Calculated properties

With DFT (r2SCAN), we obtain for Sr2CoGa3 intermetallic (#194) a volume of 21.8 Å³/atom.

Calculations on Sc4MgZr intermetallic (#12) with DFT (r2SCAN) yield a volume of 24.3 Å³/atom.

Calculations on the thallium chromium uranium sulfide Tl3CrU3S8 (#166) with r²SCAN+rVV10 yield a volume of 26.8 Å³/atom.

With DFT (r2SCAN), we obtain for DyNi4As2 (P42/mnm) a volume of 13.8 Å³/atom.

Calculations on TaPd4Au4 intermetallic (#139) with DFT (r2SCAN) yield a volume of 16.2 Å³/atom.

Calculations on TiRh5In4 intermetallic (#123) with DFT (r2SCAN) yield a volume of 16.1 Å³/atom.

Calculations on ScAl8 intermetallic (#139) with DFT (r2SCAN) yield a volume of 16.7 Å³/atom.

With DFT (r2SCAN), we obtain for YbNiH3 (Pm-3m) a volume of 8.5 Å³/atom.

Calculations on Ba2PtIn2 (C2/m) with DFT (r2SCAN) yield a volume of 32.9 Å³/atom.

With DFT (r2SCAN), we obtain for EuPtIn intermetallic (#62) a volume of 23.4 Å³/atom.

With r²SCAN+rVV10, we obtain for Ba4AlP4 (P42/nmc) a volume of 31.4 Å³/atom.

With DFT (r2SCAN), we obtain for Sc4AsP2 (#63) a volume of 20.2 Å³/atom.

Calculations on Ba4ZnN (I41/a) with DFT (r2SCAN) yield a volume of 42.5 Å³/atom.

Calculations on RbNaPoCl6 (#149) with r²SCAN+rVV10 yield a volume of 32.6 Å³/atom.

With r²SCAN+rVV10, we obtain for the lanthanum rhenium bromide La7ReBr12 (#148) a volume of 35.9 Å³/atom.

Calculations on Cs3AsCl6 (#14) with r²SCAN+rVV10 yield a volume of 35.1 Å³/atom.

With DFT (r2SCAN), we obtain for Y3ScMg2 intermetallic (#123) a volume of 28.3 Å³/atom.

With r²SCAN+U+rVV10, we obtain for the copper manganese chloride CuMnCl6 (#12) a volume of 23.1 Å³/atom.

Calculations on Sr2Zn3Ga4Al intermetallic (#115) with DFT (r2SCAN) yield a volume of 20.3 Å³/atom.

With DFT (r2SCAN), we obtain for Y2Al intermetallic (#62) a volume of 26.7 Å³/atom.

With DFT (r2SCAN), we obtain for Fe3Pd4Cu intermetallic (#139) a volume of 13.6 Å³/atom.

With DFT (r2SCAN), we obtain for ScHfPdCu intermetallic (#216) a volume of 17.5 Å³/atom.

With DFT (r2SCAN), we obtain for ScHfCu2Ge2 (P3m1) a volume of 16.1 Å³/atom.

With DFT (r2SCAN), we obtain for Sc3Ir intermetallic (#63) a volume of 21.3 Å³/atom.